{"formula": "monoclinic hafnium oxide", "sg": "P21/c, no. 14", "case": "(W_{Hf}–Zr_{Hf}) defect complex, charge 0, spin 1, about C1 symmetry, nucleus: W with 7 O at 2.02 to 2.20 Å, part of the defect and with the most spin", "xc": "DFT-HSE06", "remark": "transition-metal guests' couplings missed their lab check; the orbital term is left out, and may be large; the isotropic part lacks core polarization; in a test radical the isotropic part was over 25% off the all-electron value", "anisotropic ¹⁸³W hyperfine coupling constant b (A∥ = a + 2b) [MHz]": 9.80}